DFT results

[r²SCAN+rVV10] cubic LiBr [F-43m]: maximum thickness-shear electromechanical coupling coefficient k² = 8.1 %, maximum effective transverse piezoelectric coefficient e31,f = 0.21 C/m², largest ratio of the squared effective piezoelectric coefficient e31,f to the absolute permittivity = 1.0 GPa